DFT results

Formula, Space group, Method, Remark, Result
BaSeS2, P-421m, r2SCAN+rVV10, -, highest phonon frequency 378 cm-1; highest longitudinal phonon frequency at gamma 377 cm-1; mean phonon frequency 165 cm-1; Debye temperature of the mean phonon frequency 317 K; widest phonon gap 124 cm-1; zero point energy 30.7 meV/atom
cesium rubidium zinc arsenide Cs2Rb2ZnAs2, R-3m, r2SCAN+rVV10, -, highest phonon frequency 343 cm-1; highest longitudinal phonon frequency at gamma 343 cm-1; mean phonon frequency 85 cm-1; Debye temperature of the mean phonon frequency 163 K; widest phonon gap 114 cm-1; zero point energy 15.8 meV/atom
AgHg2BS4, Pmn21, r2SCAN, -, highest phonon frequency 632 cm-1; highest longitudinal phonon frequency at gamma 632 cm-1; mean phonon frequency 224 cm-1; Debye temperature of the mean phonon frequency 431 K; widest phonon gap 176 cm-1; zero point energy 41.7 meV/atom
Zr2NiP, P21/m, r2SCAN, -, highest phonon frequency 366 cm-1; mean phonon frequency 202 cm-1; Debye temperature of the mean phonon frequency 387 K; widest phonon gap 74 cm-1; zero point energy 37.5 meV/atom; isochoric specific heat at 298 K 0.336 J/(g K)
stannite CFTS, -, r2SCAN, -, highest phonon frequency 350 cm-1; highest longitudinal phonon frequency at gamma 340 cm-1; mean phonon frequency 199 cm-1; Debye temperature of the mean phonon frequency 382 K; widest phonon gap 73 cm-1; zero point energy 37.0 meV/atom
BaCuO2(O2), P-1, r2SCAN, -, highest phonon frequency 1182 cm-1; mean phonon frequency 332 cm-1; Debye temperature of the mean phonon frequency 636 K; widest phonon gap 440 cm-1; zero point energy 61.7 meV/atom; isochoric specific heat at 298 K 0.446 J/(g K)
BaYCuCoO5, P4mm, r2SCAN+U, -, highest phonon frequency 672 cm-1; highest longitudinal phonon frequency at gamma 672 cm-1; mean phonon frequency 295 cm-1; Debye temperature of the mean phonon frequency 566 K; widest phonon gap 17 cm-1; zero point energy 54.8 meV/atom
CdZnO2, Pna21, r2SCAN, -, highest phonon frequency 542 cm-1; highest longitudinal phonon frequency at gamma 538 cm-1; mean phonon frequency 285 cm-1; Debye temperature of the mean phonon frequency 547 K; widest phonon gap 103 cm-1; zero point energy 53.0 meV/atom
lepidocrocite (ferric oxyhydroxide), Cmc21, r2SCAN+U+rVV10, -, highest phonon frequency 3304 cm-1; highest longitudinal phonon frequency at gamma 3304 cm-1; mean phonon frequency 688 cm-1; Debye temperature of the mean phonon frequency 1320 K; widest phonon gap 1667 cm-1; zero point energy 127.9 meV/atom
zinc cobalt telluride ZnCo2Te4, Fd-3m, r2SCAN, "may be too low, without LO-TO splitting", highest phonon frequency 263 cm-1
K2FeP2O7, P-421m, r2SCAN+U, -, highest phonon frequency 1233 cm-1; highest longitudinal phonon frequency at gamma 1231 cm-1; mean phonon frequency 433 cm-1; Debye temperature of the mean phonon frequency 831 K; widest phonon gap 194 cm-1; zero point energy 80.6 meV/atom
silicon monoselenide, C2, r2SCAN+rVV10, "has imaginary modes; may be too low, without LO-TO splitting", highest phonon frequency 522 cm-1
Ga3PSe3, Pmn21, r2SCAN, -, highest phonon frequency 390 cm-1; highest longitudinal phonon frequency at gamma 390 cm-1; mean phonon frequency 185 cm-1; Debye temperature of the mean phonon frequency 355 K; widest phonon gap 40 cm-1; zero point energy 34.4 meV/atom
Sr4As2Te, Fd-3m, r2SCAN+rVV10, -, highest phonon frequency 195 cm-1; highest longitudinal phonon frequency at gamma 195 cm-1; mean phonon frequency 110 cm-1; Debye temperature of the mean phonon frequency 212 K; widest phonon gap 7 cm-1; zero point energy 20.5 meV/atom
full-Heusler Fe2VSn, -, r2SCAN, -, highest phonon frequency 281 cm-1; mean phonon frequency 192 cm-1; Debye temperature of the mean phonon frequency 368 K; widest phonon gap 10 cm-1; zero point energy 35.7 meV/atom; isochoric specific heat at 298 K 0.329 J/(g K)
silver chromium selenide AgCr2Se4, Fd-3m, r2SCAN, -, highest phonon frequency 264 cm-1; mean phonon frequency 158 cm-1; Debye temperature of the mean phonon frequency 302 K; widest phonon gap 0 cm-1; zero point energy 29.3 meV/atom; isochoric specific heat at 298 K 0.313 J/(g K)